Calculated properties

chlorinated rutile TiO2(110), with 2.6 terminal Cl and 2.6 bridging Cl per nm², Ru atom (bonded to 4 O) of intact adsorbed RuO4, coverage 0.87 per nm² by HSE06 ΔSCF on r2SCAN+rVV10 geometries (remark: its lab check passed, but had no case like this; its calibration, in a metal, may not carry over; less sure, as electrons probably drifted into a level that the hole pulls down; functionals disagree widely; less sure for a transition metal in a compound) → E_B(Ru 3d5/2) (adsorbate-free surface E_vac = 0, calibrated to one experimental line) 294.34 eV
low-cristobalite SiO2 (101) facet terminated by single silanols at 4.9/nm², Ru atom (in CHO2Ru; bonded to 2 O, and to 2 O of the surface) of the adsorbed product of the step O-Ru(C5H5)* + HCOOH → O-Ru(O2CH)* + CpH (earlier: RuCp2 binds at O-H and loses Cp as CpH), adsorbate coverage of 0.61 per nm² by r2SCAN ΔSCF on r2SCAN+rVV10 geometries (remark: its lab check passed, but had no case like this; its calibration, in a metal, may not carry over; the product may have lower forms; about the mean of a spin-split line; less sure for a transition metal in a compound) → E_B(Ru 3d5/2) (adsorbate-free surface E_vac = 0, calibrated to one experimental line) 287.73 eV
clean Ru(0001) surface, surface Ru atom (bonded to 9 Ru, and to Cl of the adsorbate; level with the adsorbate-free surface's top heavy atom; one of 2 alike) beside intact adsorbed SiMe2Cl2, adsorbate coverage of 0.99 per nm² by r2SCAN ΔSCF on r2SCAN+rVV10 geometries (remark: its lab check passed, but had no case like this; at best metastable, as a reacted form is lower) → E_B(Ru 3d5/2) (E_F = 0, calibrated to one experimental line) 279.69 eV, Ru 3d5/2 core-level shift with respect to the substrate line -0.31 eV, initial-state contribution to the substrate-referenced ruthenium 3d5/2 binding-energy shift -0.25 eV, Ru 3d5/2 final-state shift vs. the substrate line -0.06 eV
hydroxylated α-Al2O3(0001), with 15.3 bridging OH per nm², Ru atom (in a molecule with no bond to the surface; bonded to 10 C) of intact adsorbed RuCp2, coverage 0.73 per nm² by r2SCAN ΔSCF on r2SCAN+rVV10 geometries (remark: its lab check passed, but had no case like this; its calibration, in a metal, may not carry over; less sure for a transition metal in a compound) → E_B(Ru 3d5/2) (adsorbate-free surface E_vac = 0, calibrated to one experimental line) 284.94 eV